Calculations on Ni3In2Sb (space group P3m1) with DFT-LDA yield a compression modulus of 134 GPa. With r²SCAN+rVV10, we obtain for the (100) surface of BeAl$_2$SeS$_3$ (space group #62) an E$_{surf}$ of 0.3 J/m^2.